Computed values

Calculations on the reaction N-H* + MoO2(acac)2 → N-MoO2(acac)* + Hacac (MoO2(acac)2 = bis(acetylacetonato)dioxomolybdenum) at a full inhibitor layer of acetylacetone (enol) (bound by Hacac + NH2* → C5H7O2* + NH3; 3.4 per nm²) on amorphous Si3N4 surface with 4.3 NH2 nm⁻² and 4.3 NH nm⁻² (1.16 nm² supercell) with r2SCAN+rVV10 (remark: not checked against measurements; from a constrained structure, not a true saddle; its edge-sharing tetrahedra may be unusually reactive; one patch of a glass that a learned potential made; the slab has a lower form) yield an apparent activation energy relative to the separated reactants of 3.52 eV and a transition-state destabilization by the inhibitor (positive if raised), inhibited minus uninhibited surface at their respective best sites of 4.01 eV.

Calculations on the reaction [C5H4N]* + Hf(OtBu)4 → OtBu* + [C5H4N]Hf(OtBu)3* (Hf(OtBu)4 = tetrakis(tert-butoxo)hafnium) at a full inhibitor layer of pyridine (bound by pyridine → C5H4N* + ½ H2; 4.7 per nm²) on bare (111) face of copper (1.48 nm² supercell) with rev-vdW-DF2//r2SCAN+rVV10 (remark: not checked against measurements; a surface atom is drawn up, over an unknown barrier; from a constrained structure, not a true saddle) yield an apparent activation energy relative to the separated reactants of 4.01 eV and an activation barrier relative to the adsorbed state of 4.74 eV.

With r2SCAN+rVV10, we obtain for the reaction Mo(CO)6 → Mo(CO)5* + CO* at a full inhibitor layer of butyl(dimethylamino)dimethylsilane (bound by SiMe2(nBu)(NMe2) → SiC8H20N* + ½ H2; 2.0 per nm²), less one molecule per cell, on bare (110) face of tungsten (1.48 nm² supercell) (remark: not checked against measurements; from a constrained structure, not a true saddle) an apparent activation energy relative to the separated reactants of -5.67 eV and a transition-state destabilization by the inhibitor (positive if raised), inhibited minus uninhibited surface at their respective best sites of -0.07 eV.

Calculations on the reaction Si-C + H2 → Si-H + H-C of one molecule with one Si-C bond in non-crystalline SiCN hydrogenated to 39 at.% H (cell formula Si36N22C28H54) (one typical bond, r(Si–C) = 1.92 Å, CN(attacked Si) = 2 N + 2 C, CN(leaving C) = 4 Si, θ at C = 98°, 106°, 108° relative to the bond) with r2SCAN+rVV10 (remark: barely checked against measurements; the glass is a bond-switching model; other bonds change too; probably about 0.2 eV too low, to judge by coupled cluster on molecules) yield a transition state energy E_TS (referenced to the free gas and pristine glass) of 3.40 eV and an E_TS − E(lowest state of the molecule beside the bond) of 3.52 eV.

With rev-vdW-DF2//r2SCAN+rVV10, we obtain for the reaction O-H* + SiH2I2 → O-SiH2I* + HI at a full inhibitor layer of (dimethylamino)trimethylsilane (bound by SiMe3(NMe2) + H* → SiC3H9* + C2H7N; 0.7 per nm²) on methylated amorphous SiO2 (a model of SiOCH), with 2.8 Si-CH3 and 1.4 OH per nm² (1.45 nm² cell) (remark: not checked against measurements; one patch of a glass that a learned potential made; the slab may have a lower form) an apparent activation energy relative to the separated reactants of 0.83 eV, an activation barrier relative to the adsorbed state of 1.31 eV, a transition-state destabilization by the inhibitor (positive if raised), inhibited minus uninhibited surface at their respective best sites of 0.49 eV, a reaction energy to the adsorbed products, relative to the separated reactants of -0.08 eV and a reaction energy to the fully separated products, referenced to the separated reactants of 0.14 eV.

Calculations on the reaction Ru(EtCp)(NC4H4) → C11H12NRu* + H* (by C-H scission; Ru(EtCp)(NC4H4) = (ethylcyclopentadienyl)(pyrrolyl)ruthenium) at a full inhibitor layer of acetic acid (bound by AcOH → C2H3O2* + ½ H2; 7.6 per nm²), less one molecule per cell, on bare (0001) face of ruthenium (1.57 nm² supercell) with rev-vdW-DF2//r2SCAN+rVV10 (remark: not checked against measurements; the top may be a constrained point on the way into the layer) yield an apparent activation energy relative to the separated reactants of 1.40 eV, an activation barrier relative to the adsorbed state of 1.92 eV and a transition-state destabilization by the inhibitor (positive if raised), inhibited minus uninhibited surface at their respective best sites of 4.47 eV.

With PBE0-D3(BJ) on r2SCAN+rVV10 geometries, we obtain for the reaction Si-O + HF → Si-F + H-O of one molecule with one Si-O bond in glassy Zn2SiO4 (reaction at Si in 4-fold O coordination, cleaving a representative 1.63 Å bond to O that is linked to 1 Si and 2 Zn at 122° and 129° to the cleaved bond) (remark: barely checked against measurements; a learned potential made the glass; other bonds change too; probably about 0.2 eV too low, to judge by coupled cluster on molecules; the search is unsure in glasses with a metal; a higher saddle may lie on the way) a transition state energy E_TS (referenced to the free gas and pristine glass) of 1.49 eV.

With rev-vdW-DF2//r2SCAN+rVV10, we obtain for the reaction O-H* + WF6 → O-WF5* + HF at a full inhibitor layer of bis(dimethylamino)dimethylsilane (bound by SiMe2(NMe2)2 + H* → SiC4H12N* + C2H7N; 1.8 per nm²), less one molecule per cell, on amorphous Al2O3 surface bearing 7.2 OH groups per nm² (1.11 nm² supercell) (remark: not checked against measurements; one patch of a glass that a learned potential made; the slab has a lower form) an apparent activation energy relative to the separated reactants of -0.12 eV, an activation barrier relative to the adsorbed state of 0.65 eV and a transition-state destabilization by the inhibitor (positive if raised), inhibited minus uninhibited surface at their respective best sites of 0.35 eV.

Calculations on the reaction O-H* + MoCl5 → O-MoCl4* + HCl at a full inhibitor layer of (dimethylamino)trimethylsilane (bound by SiMe3(NMe2) + H* → SiC3H9* + C2H7N; 2.5 per nm²) on a-Si2N2O surface with 1.7 NH2 nm⁻², 3.4 OH nm⁻² and 3.4 NH nm⁻² (1.18 nm² supercell) with optB88-vdW//r2SCAN+rVV10 (remark: not checked against measurements; its edge-sharing tetrahedra may be unusually reactive; one patch of a glass that a learned potential made; the slab has a lower form) yield an apparent activation energy relative to the separated reactants of 1.81 eV, an activation barrier relative to the adsorbed state of 2.56 eV, a transition-state destabilization by the inhibitor (positive if raised), inhibited minus uninhibited surface at their respective best sites of 2.75 eV, a reaction energy to the adsorbed products, relative to the separated reactants of 1.27 eV and a reaction energy to the fully separated products, referenced to the separated reactants of 1.00 eV.

With optB88-vdW//r2SCAN+rVV10, we obtain for the reaction O-H* + MoCl5 → O-MoCl4* + HCl at a full inhibitor layer of butylphosphonic acid (bound by BuPO3H2 + OH* → PC4H10O3* + H2O; 4.5 per nm²), less one molecule per cell, on hydroxylated monoclinic ZrO2(-111) facet bearing 4.5 bridging OH groups per square nanometer (1.33 nm² supercell) (remark: not checked against measurements; an unconfirmed saddle; the reference layer relaxed to a lower form) an apparent activation energy relative to the separated reactants of 0.76 eV, an activation barrier relative to the adsorbed state of 1.67 eV and a transition-state destabilization by the inhibitor (positive if raised), inhibited minus uninhibited surface at their respective best sites of 2.64 eV.

Calculations on the reaction B-N + H2 → B-H + H-N of one molecule with one B-N bond in amorphous sp²-BN (one 1.51 Å bond screened for low saddle-point and product energies, nearest neighbours 3 N for the attacked B and 3 B for the leaving N, whose remaining bonds lie 105° and 135° from this one) with rev-vdW-DF2 on r2SCAN+rVV10 geometries (remark: barely checked against measurements; the glass is a bond-switching model; probably about 0.2 eV too low, to judge by coupled cluster on molecules; the highest of 3 saddles) yield a transition state energy E_TS (referenced to the free gas and pristine glass) of 1.12 eV and an E_TS − E(lowest state of the molecule beside the bond) of 0.99 eV.

With r2SCAN on r2SCAN+rVV10 geometries, we obtain for the reaction Si-O + NH3 → Si-NH2 + H-O of one molecule with one Si-O bond in glassy Al2SiO5 (one site chosen for a low-lying TS, bond length 1.57 Å, attacked Si neighbors: 4 O, leaving O neighbors: 1 Si + 1 Al, Si–O–Al angle: 147°) (remark: barely checked against measurements; a learned potential made the glass; other bonds change too; probably about 0.2 eV too low, to judge by coupled cluster on molecules; the search is unsure in glasses with a metal; the attacked bond doesn't fully break) a transition state energy E_TS (referenced to the free gas and pristine glass) of 0.95 eV.

With HSE06-D3(BJ)//r2SCAN+rVV10, we obtain for the reaction [C4H9O3P]H* + MoCl5 → [C4H9O3P]MoCl4* + HCl at a full inhibitor layer of butylphosphonic acid (bound by BuPO3H2 + H* → PC4H10O3* + H2; 5.1 per nm²) on dimerized Si(100)-(2×1) surface saturated with one H atom per dimer atom (1.18 nm² supercell) (remark: not checked against measurements; from a constrained structure, not a true saddle; its electronic state is in doubt; the true top may be higher) an apparent activation energy relative to the separated reactants of 1.68 eV and an activation barrier relative to the adsorbed state of 2.26 eV.

With r2SCAN on r2SCAN+rVV10 geometries, we obtain for the reaction Ti-O + H2O → Ti-OH + H-O of one molecule with one Ti-O bond in glassy TiO2 (scission of a representative 1.77 Å bond, with 6 O around the attacked titanium and 2 Ti subtending 155° at the leaving oxygen) (remark: barely checked against measurements; a learned potential made the glass; other bonds change too; probably about 0.2 eV too low, to judge by coupled cluster on molecules; the search is unsure in glasses with a metal; the attacked bond doesn't fully break) a transition state energy E_TS (referenced to the free gas and pristine glass) of 1.26 eV.

Calculations on the reaction P-O + HF → P-F + H-O of one molecule with one P-O bond in borophosphosilicate glass (Si28B6P4O75, B:P:Si = 3:2:14) (minimum from a search over such bonds) with rev-vdW-DF2 on r2SCAN+rVV10 geometries (remark: barely checked against measurements; the glass is a bond-switching model; probably about 0.2 eV too low, to judge by coupled cluster on molecules; the molecule may have easier ways to react; a higher saddle may lie on the way; the H passes by way of another atom) yield a transition state energy E_TS (referenced to the free gas and pristine glass) of 0.40 eV.

Calculations on the reaction Si-O + H2 → Si-H + H-O of one molecule with one Si-O bond in fluorinated silica glass (SiOF) at 7 at.% F (simulated as Si36F8O68) (scission of a representative 1.62 Å bond, with 4 O around the attacked silicon and 2 Si subtending 142° at the leaving oxygen) with r2SCAN+rVV10 (remark: barely checked against measurements; the glass is a bond-switching model; probably about 0.2 eV too low, to judge by coupled cluster on molecules) yield a transition state energy E_TS (referenced to the free gas and pristine glass) of 2.61 eV and an E_TS − E(lowest state of the molecule beside the bond) of 2.74 eV.

With ωB97M-V//r2SCAN+rVV10, we obtain for the reaction HfCp(OMe)3 → Hf(C5H5)(OMe)2* + OMe* (HfCp(OMe)3 = (cyclopentadienyl)trimethoxohafnium) on amorphous Ta2O5 with 4.7 OH per nm² (1.27 nm² cell) (remark: r2SCAN+rVV10 missed its lab check on barriers; crowded by its periodic images; one patch of a glass that a learned potential made; the saddle may be that of another motion; the slab has a lower form) an apparent activation energy relative to the separated reactants of -1.74 eV.

Calculations on the reaction O-[C3H7Cl2Si]* + HfCp(NMe2)3 → O-Hf(C5H5)(NMe2)2* + [C3H7Cl2Si]NMe2 (HfCp(NMe2)3 = (cyclopentadienyl)tris(dimethylamido)hafnium) at a full inhibitor layer of trichloro(propyl)silane (bound by Si(nPr)Cl3 + H* → SiC3H7Cl2* + HCl; 2.5 per nm²) on amorphous HfO2 surface bearing 6.7 OH groups per nm² (1.19 nm² supercell) with rev-vdW-DF2//r2SCAN+rVV10 (remark: not checked against measurements; from a constrained structure, not a true saddle; one patch of a glass that a learned potential made) yield an apparent activation energy relative to the separated reactants of 2.94 eV and an activation barrier relative to the adsorbed state of 3.67 eV.

Calculations on the reaction Si-N + H2 → Si-H + H-N of one molecule with one Si-N bond in SiOCN glass (H atomic fraction 11%, model stoichiometry Si40O40N18C10H14) (mean value for 3 representative bonds) with PBE0-D3(BJ) on r2SCAN+rVV10 geometries (remark: barely checked against measurements; the glass is a bond-switching model; probably about 0.2 eV too low, to judge by coupled cluster on molecules; at some sites the attacked bond doesn't fully break; at some sites a higher saddle may lie on the way) yield a transition state energy E_TS (referenced to the free gas and pristine glass) of 2.51 eV and an E_TS − E(lowest state of the molecule beside the bond) of 1.69 eV.

Calculations on the reaction [C4H12NSi]H* + MoCl5 → [C4H12NSi]MoCl4* + HCl at a full inhibitor layer of bis(dimethylamino)dimethylsilane (bound by SiMe2(NMe2)2 + 2 H* → SiC4H13N* + C2H7N; 2.0 per nm²), less one molecule per cell, on amorphous WO3 with 4.1 OH/nm² (model of the native oxide on W) (1.46 nm² supercell) with HSE06-D3(BJ)//r2SCAN+rVV10 (remark: not checked against measurements; from a constrained structure, not a true saddle; one patch of a glass that a learned potential made) yield an apparent activation energy relative to the separated reactants of 1.55 eV and an activation barrier relative to the adsorbed state of 3.41 eV.

Calculations on the reaction Hf(NMe2)4 → Hf(NMe2)3* + NMe2* (Hf(NMe2)4 = tetrakis(dimethylamido)hafnium) at a full inhibitor layer of trimethoxy(propyl)silane (bound by Si(nPr)(OMe)3 → SiC6H15O3* + ½ H2; 1.8 per nm²) on bare (111) face of platinum (1.67 nm² supercell) with rev-vdW-DF2//r2SCAN+rVV10 (remark: not checked against measurements; an unconfirmed saddle) yield an apparent activation energy relative to the separated reactants of 0.38 eV, an activation barrier relative to the adsorbed state of 0.98 eV and a transition-state destabilization by the inhibitor (positive if raised), inhibited minus uninhibited surface at their respective best sites of 2.94 eV.

Calculations on the reaction [C4H10O3P]* + Ru(tmm)(CO)3 → [C4H10O3P]Ru(tmm)(CO)2* + CO (Ru(tmm)(CO)3 = tricarbonyl(trimethylenemethane)ruthenium) at a full inhibitor layer of butylphosphonic acid (bound by BuPO3H2 → PC4H10O3* + ½ H2; 5.6 per nm²), less one molecule per cell, on bare TiN(100) (1.78 nm² cell) with rev-vdW-DF2//r2SCAN+rVV10 (remark: not checked against measurements; from a constrained structure, not a true saddle) yield an apparent activation energy relative to the separated reactants of 3.86 eV and an activation barrier relative to the adsorbed state of 4.30 eV.

Calculations on the reaction Mo(NtBu)2(NMe2)2 → Mo(NtBu)(NMe2)2* + NtBu* (Mo(NtBu)2(NMe2)2 = bis(tert-butylimido)bis(dimethylamido)molybdenum) at a full inhibitor layer of butanethiol (bound by BuSH → C4H9S* + ½ H2; 5.9 per nm²), less one molecule per cell, on bare (110) face of molybdenum (1.54 nm² supercell) with r2SCAN+rVV10 (remark: not checked against measurements; a surface atom is drawn up, over an unknown barrier; from a constrained structure, not a true saddle; its electronic state is in doubt) yield an apparent activation energy relative to the separated reactants of 5.89 eV, an activation barrier relative to the adsorbed state of 6.60 eV and a transition-state destabilization by the inhibitor (positive if raised), inhibited minus uninhibited surface at their respective best sites of 10.72 eV.

With optB88-vdW//r2SCAN+rVV10, we obtain for the reaction [C2H5O]* + MoCl5 → Cl* + [C2H5O]MoCl4 at a full inhibitor layer of ethanol (bound by EtOH + OH* → C2H5O* + H2O; 5.6 per nm²), less one molecule per cell, on OH-covered Cu2O(100) (5.6 bridging OH per nm²), a model for native Cu oxide (1.43 nm² supercell) (remark: not checked against measurements; from a constrained structure, not a true saddle) an apparent activation energy relative to the separated reactants of -0.78 eV and an activation barrier relative to the adsorbed state of 0.63 eV.